{"formula": "Fe6WO12", "sg": "R-3", "xc": "r2SCAN meta-GGA", "gain of a spin spiral over the lowest collinear order [meV per magnetic atom]": 0.0, "twist of the spin spiral [° per nm]": 0, "angle from collinear of the spiral's nearest spins that turn [°]": 0.00}
{"formula": "Pa2Se3", "sg": "Pnma", "xc": "r2SCAN meta-GGA", "volume [Å³/atom]": 25.1}